Simulation summary

r²SCAN+rVV10 predicts that a Si dangling bond (backed by two C and one N) near the interface of nitrided SiO2 on 4H-SiC(11-20) (0.6 Å into the 4H-SiC from interface 1, total charge 0, reaction: Si-H + H′2 → Si-H′ + HH′) (remark: one path at one site in one model; an end point may not be fully relaxed; the same calculation in HSE06 missed its lab check) has a forward barrier of 2.08 eV, a reverse barrier of 1.76 eV and a reaction energy (final less initial state) of 0.33 eV.